Computed values

| Crystal | Symmetry | System | Theory | Remark | Result |
|---|---|---|---|---|---|
| wurtzite AlN | P63mc | Ti on Al's site, charge +1, no free-carrier scattering, 1e20 defects/cm³, averaged over directions | HSE06 (partly with r2SCAN force constants) + T-matrix and Boltzmann transport | the same calculation in r2SCAN missed its lab check on dopants that give free carriers; the defect's scattering is probably a little low | lattice thermal conductivity at 300 K (with only the defect's force-constant change) 289 W/(m K) |
| wz-GaN:Mg,Mo with 12.5% Mg and 4.17% Mo as percentages of all cation sites | - | zero stress, one Ga40Mg6Mo2N48 special quasirandom structure (SQS) | r2SCAN | not checked against measurements | longitudinal sound speed along c at open circuit 7.65 km/s |
| amorphous Al2O3 with 7.2 F atoms/nm² | - | Cl atom (in BCl2; bonded to B; Cl-B 1.75 Å) of reacted BCl3 (split into BCl2 (on O) and Cl (on Al)), coverage 0.90 × 10¹⁴ cm⁻² | r2SCAN ΔSCF on r2SCAN+rVV10 geometries | its lab check passed, but had no case like this; one small patch, and a learned potential made the glass; the surface is metastable, as it has a lower form; other products may be lower | core-level Cl 2p3/2 binding energy (from the vacuum level of the adsorbate-free surface, calibrated to one measured line) 205.95 eV |
| Si(110) surface with each topmost Si atom capped by one hydrogen atom | - | GeH4 adsorbed, 1.25 nm² surface unit cell, gas-phase pressure of 10 Pa | transition-state theory on HSE06-D3(BJ)//r2SCAN+rVV10 | not checked against measurements | log10 of the equilibrium fractional coverage by the intact molecule, ignoring reactions (250 °C) -8.2 |
| Si–O bond cleavage in Si(OH)3-OZr(OH)3 (zirconium silicate cluster model) by HF in aqueous solution | - | 3 extra explicit H2O, [etchant] = 1 M, associative pathway | ωB97M-V/SMD//B3LYP-D4 | this method missed its lab check; includes the metal's uptake of water; the metal may hold too few waters; forms with a further bridge, which can be much lower, were left out | Gibbs energy of the reactant complex relative to the separated reactants (25 °C) -55.0 kJ/mol; Gibbs energy of the first transition state relative to the separated reactants (Si-F forms and H transfer, 25 °C) 9.8 kJ/mol; Gibbs energy of the intermediate relative to the separated reactants (adduct, 25 °C) -33.1 kJ/mol; Gibbs energy of the second transition state relative to the separated reactants (Si-O breaks, 25 °C) -12.0 kJ/mol; Gibbs energy of the product complex relative to the separated reactants (25 °C) -30.3 kJ/mol |
| RuOF(ads) on Zn-precovered Ru(0001) with an Zn areal density of 13.8 × 10^14 cm⁻² | - | supercell area of 1.02 nm² | r2SCAN+rVV10//rev-vdW-DF2 | the same calculation in rev-vdW-DF2 missed its lab check on clean surfaces; may be bound too weakly, as this method favours another spin | adsorption energy (negative if bound) -6.41 eV; change in adsorption energy from the clean surface (positive if weaker) -1.12 eV |
| aqueous cleavage of the Si-O bond of Si(OSiH3)2(OH)-OSiH3 (a cluster model of SiO2) by water (helped by NH4⁺) | - | 3 extra explicit H2O, [etchant] = 1 M, associative pathway | LC-ωPBE-D3(BJ)/SMD//B3LYP-D4 | this method missed its lab check | Gibbs energy barrier at 25 °C (largest rise from the reactants or any minimum reached first) 87.9 kJ/mol; log10 of the Eyring rate per bond in s⁻¹ (25 °C, 1 mol/L of etchant) -2.6 |
| adsorption layer of CH3 on the molybdenum/nitrogen-terminated (001) facet of beta-phase Mo2N | - | supercell area of 1.08 nm² | rev-vdW-DF2 | the surface itself rearranges; at best metastable in rev-vdW-DF2; lies above a mixture of thinner and denser layers in rev-vdW-DF2 | work function (12.0 per nm²) 3.76 eV; mean Bader charge per adsorbate (12.0 per nm²) -0.19 e |
| non-crystalline In–Ga–Zn oxide with [In]:[Ga]:[Zn] = 1:1:2 | - | In atom (with a share of the trapped electrons; neighbours O at 2.13, 2.15, 2.19 and 2.31 Å; nearest metal Zn at 2.72 Å; 4.12 Å from the defect) at interstitial H (charge -1; as a hydroxyl; nearest metals Zn at 2.5 Å, In at 2.6 Å, Zn at 2.6 Å, Zn at 2.9 Å and Zn at 3.0 Å) | r2SCAN | not checked against measurements; a learned potential made the glass; it may ionize in a larger cell; metals trap two of the electrons, and in HSE06 such forms are almost never as stable as charge +1; includes a lasting rearrangement of the glass; without the cell's charged background, about 0.2 eV higher per unit of positive charge; with the core hole its sign may differ | initial-state In 1s binding-energy shift (relative to its element's mean in the defect-free film) -0.08 eV; initial-state In 1s binding-energy shift (relative to the same atom without the defect) 0.01 eV |
| HfO4Zr | Cmmm | point defect Ti_i | r2SCAN with HSE06 band edges | a lower state may be missing | highest stable charge 4 e |
| H-covered Ge(111) | - | reaction BCl3(g) + H* → BCl2* + HCl(g) (exchange with a surface group; the two bonds swap partners) at a surface Ge atom, 1.25 nm² supercell | rev-vdW-DF2//r2SCAN+rVV10 | not checked against measurements | adsorption energy before reaction (negative if bound) -0.22 eV; reaction energy (from the separated reactants to the separated products) 0.51 eV; reaction energy (from the separated reactants to the adsorbed products, before desorption) 0.36 eV; desorption energy of the gaseous product 0.16 eV |
| β-Si3N4(0001) surface with OH and NH densities of 6.0 and 6.0 nm⁻², respectively | - | tricarbonyl(cycloheptatriene)molybdenum adsorbed, 1.50 nm² surface unit cell, gas-phase pressure of 10 Pa | transition-state theory on optB88-vdW//r2SCAN+rVV10 | not checked against measurements; the slab has a lower form | log10 of the equilibrium fractional coverage by the intact molecule, ignoring reactions (250 °C) -6.3 |
| gaseous GeEt2Cl2⁺ | - | doublet, cation of: dichlorodiethylgermane | ωB97X-D3(BJ) | - | Hirshfeld charge on the Ge atom 0.50 e; least positive Hirshfeld charge on one ethyl ligand 0.17 e; most positive Hirshfeld charge on one ethyl ligand 0.39 e; Hirshfeld charge on each Cl atom -0.03 e; Hirshfeld spin population on the Ge atom 0.16; lowest Hirshfeld spin population on one ethyl ligand 0.12 |
| InGaZnO4 in the amorphous phase | - | Zn atom (bonded to 4 O; 2.95 Å from the defect) at interstitial H (charge -1; as a hydroxyl; nearest metals Zn at 2.4 Å, Zn at 2.5 Å, In at 2.6 Å, Zn at 3.0 Å and Ga at 3.4 Å) | LAK on r2SCAN geometries | such values missed their lab check; a learned potential made the glass; metals trap two of the electrons, and in HSE06 such forms are almost never as stable as charge +1 | quadrupole coupling C_Q of ⁶⁷Zn 32.3 MHz |
| AlI adsorbed on Mo(110) | - | - | detailed balance with unit sticking on RPBE//rev-vdW-DF2 | the same calculation in rev-vdW-DF2 missed its lab check on binding energies | log10 of the desorption rate constant in s⁻¹ (200 °C) -8.6; log10 of the desorption rate constant in s⁻¹ (300 °C) -4.4; log10 of the desorption rate constant in s⁻¹ (400 °C) -1.4 |
| annealed fcc Rh(100) surface with 7.8 randomly deposited N atoms per nm² | - | averaged over 2 independent structures, in-plane cell area 116 Å² | r2SCAN | - | mean Rh-N bond length between added atoms and the substrate 1.94 Å |